Computed values

- Ru(0001) with 1 ML of H in fcc sites, surface Ru atom (bonded to 4 H and 9 Ru; 0.1 Å above the adsorbate-free surface's top heavy atom) beside intact adsorbed O2, coverage 0.99 per nm²: r2SCAN+rVV10 (remark: at best metastable, as a reacted form is lower; a bond of the surface opens) minimum Ru–H bond length 1.59 angstrom, longest Ru-H bond distance 1.80 angstrom, shortest Ru–Ru bond 2.70 angstrom, largest bonded Ru–Ru distance 2.76 angstrom